r2SCAN gives an O atom (neighbours Ga at 1.82 Å (which has 5 O), Ga at 1.88 Å (5 O), Zn at 1.92 Å (4 O); 3.46 Å from the defect) at interstitial H (charge -1; as H on metal; nearest metals In at 1.9 Å, In at 2.3 Å, Ga at 3.2 Å, In at 3.2 Å and In at 3.3 Å) in amorphous InGaZnO₄ with a low mass density of 5.53 g cm⁻³ (remark: such values missed their lab check; a learned potential made the glass; usually not the lowest form at this charge) a quadrupole coupling C_Q of ¹⁷O of 5.03 MHz and a field-gradient asymmetry η of 0.35.